Simulation summary

When I substituting for Se in MgIn2Se4 [I-4] (1 in 20) is calculated with HSE06 (remark: doubtful: it includes the strain energy of another functional's geometry), the substitution energy is 1.7 eV.